We ran hybrid DFT (HSE06) on the Pd3CuZn (001) surface (Cmcm) (film 4.0 angstroms in thickness) and found that its work function is 5.0 eV.

We ran hybrid DFT (HSE06) on the Ni2AuCu (110) surface (P4mm) (film 7.7 angstroms in thickness) and found that its net magnetic moment is 0.4 μB per atom.